Computed values

cubic Rb2GeF6 by G0W0 with spin-orbit coupling -> computed band gap 11.60 eV
Li2PbSnS4 (space group I-42m) by G0W0 with spin-orbit coupling -> computed band gap 2.49 eV
Nb3C2S (space group R3m) by DFT (r2SCAN) -> computed band gap 0.00 eV
Ca4MgSi2N6 (space group Fddd) by DFT (r2SCAN) -> computed band gap 3.05 eV
Ag2IrNbS4 (space group R3m) by hybrid DFT (HSE06) -> computed band gap 0.67 eV
RbCaH3 (space group Pm-3m) by G0W0 with spin-orbit coupling -> computed band gap 6.21 eV
YZn3N3 (space group P63/mmc) by DD-r2SCANH with spin-orbit coupling -> computed band gap 1.90 eV
Cs2Mg2W3O12 (space group P213) by hybrid DFT (HSE06) -> computed band gap 6.39 eV